DFT results

| formula | symmetry | system | functional | depth of C's deepest level [eV] | defect's donor level, below the conduction-band bottom [eV] | C's acceptor level above the valence-band top [eV] |
|---|---|---|---|---|---|---|
| Sr3AlAs3 | Cmce, #64 | carbon substitutional on arsenic (CAs) | r²SCAN+rVV10, against HSE06's band edges | 0.45 | 1.57 | 0.45 |